{"formula": "orthorhombic HfErC₄", "sg": "#47", "xc": "GGA-PBEsol", "longest Hf bond length in the first coordination shell [angstrom]": 2.392}